Computed values

1. IrNb, (101)-oriented slab, film thickness ~9 Å: MGGAC average DOS within approximately ±0.2 eV of the Fermi level 0.795 states/eV per atom